Formula, Space group, System, Functional, Result
Cd5Te4S, R3m, (11-26) surface, r2SCAN+rVV10, E_surf 0.50 J m-2
Ba2CaPd3O6, Fmmm, -, hybrid DFT (HSE06), calculated energy gap 3.06 eV
Sc24In7SbS48, #146, -, r2SCANh, volume 21.5 Å³ per atom
Cs2Sn2ICl5, #38, Te substituting for I, "r2SCAN+rVV10, against HSE06's band edges", acceptor level above the VBM 0.00 eV; deepest defect level measured from the nearest band edge 0.00 eV
MgCd3Te4, #215, neutral Cd vacancy, r2SCAN+rVV10, change in net magnetic moment per vacancy 1.14 μ_B
Ag16Cu8PdP7Se32, #1, -, DFT (r2SCAN), volume 22.9 Å³ per atom
TaCo2B4, Immm, "(015) surface, no spin", DFT (r2SCAN), WF 4.70 eV
RbInH2, Cmcm, -, r2SCAN+rVV10, density 3.65 g/cm^3; decomposition energy ΔE_d (compound minus competing phases) -39 meV atom⁻¹; cohesive energy of the solid 2.28 eV per atom